Task: estimate the r²SCAN result for rhombohedral Ca3Y3AgS8 (space group R-3m).
Answer: mean Bader charge (Ag) 0.43 e, mean Bader charge (Ca) 1.53 e, mean Bader charge (Y) 2.03 e and mean Bader charge (S) -1.39 e

Q: What does r²SCAN give for YPtSi2 (space group Immm)?
A: The mean Bader charge (Y) is 1.73 e, the mean Bader charge (Pt) is -2.01 e and the mean Bader charge (Si) is 0.14 e.

Task: estimate the r²SCAN result for tetragonal LaMg4Ga2 (space group P4_2/mnm).
Answer: mean Bader charge (La) 1.37 e, mean Bader charge (Mg) 1.18 e and mean Bader charge (Ga) -3.05 e

Q: What does r²SCAN give for monoclinic Mg2RhAu3 (space group Pm)?
A: The mean Bader charge (Mg) is 1.62 e, the mean Bader charge (Rh) is -0.68 e and the mean Bader charge (Au) is -0.85 e.

Q: What does r²SCAN give for triclinic Ti5VSe10 (space group P-1)?
A: The mean Bader charge (Ti) is 1.67 e, the mean Bader charge (V) is 1.29 e and the mean Bader charge (Se) is -0.96 e.

Q: What does r²SCAN give for orthorhombic Mg9Ag11Al4 (space group Cmmm)?
A: The mean Bader charge (Mg) is 1.53 e, the mean Bader charge (Ag) is -1.51 e and the mean Bader charge (Al) is 0.70 e.

Q: What does r²SCAN give for Er4Os7Ge6 (space group Im-3m)?
A: The mean Bader charge (Er) is 1.64 e, the mean Bader charge (Os) is -0.74 e and the mean Bader charge (Ge) is -0.23 e.

Task: estimate the r²SCAN result for NbMn4Zn (space group F-43m).
Answer: mean Bader charge (Nb) 0.82 e, mean Bader charge (Mn) -0.19 e and mean Bader charge (Zn) -0.07 e